Calculated properties

| Compound | Case | Theory | Remark | E$_{detach}$ (one atom to an isolated adatom) [eV] |
|---|---|---|---|---|
| adsorbed tantalum cluster of 4 atoms on clean distorted cubic TaN(100) | lowest-energy structure found, unreacted with the surface | r2SCAN+rVV10 | this method missed its lab check; rests on an intact structure that is metastable against reacting with the surface; the program warned about an electronic state; the slab's magnetism may be an artefact; a soft, vacancy-free slab, unlike the real crystal | 3.07 |
| a 6-atom Cu cluster on Ti(0001) | lowest form found, unreacted with the surface | r2SCAN+rVV10 | this method missed its lab check; a larger cell may hold a lower, longer shape; the slab's magnetism may be an artefact | 0.64 |
| a 4-atom Co cluster on α-cristobalite SiO2(101) with 4.9 Si-CH3 per nm² | lowest form found, unreacted with the surface | rev-vdW-DF2 | the same calculation in r2SCAN+rVV10 missed its lab check; an atom lies within the surface; rests on an intact structure that is metastable against reacting with the surface | 3.21 |
| 5-atom Ru cluster on a free-standing MoS$_2$ monolayer with 1/16 of the top-layer S atoms removed | lowest-energy structure found, unreacted with the surface | rev-vdW-DF2 | the same calculation in r2SCAN+rVV10 missed its lab check; each separated part has a vacancy of its own; rests on an intact structure that is metastable against reacting with the surface | 0.52 |